CaAl4O7 in C2/c
functional: HSE06
calculated direct band gap: 6.24 eV
bandgap calculated with spin–orbit coupling (SOC): 6.18 eV

orthorhombic AlSc₃Se₆ in Cmc2₁
functional: r²SCAN
EFG tensor eigenvalue Vzz for Al: -0.98 ×10²¹ V/m²
quadrupole asymmetry parameter for aluminum: 0.73
modulus of the aluminum nuclear quadrupole coupling e²Qq/h: 3.48 MHz
highest ν_NQR(Al): 0.962 MHz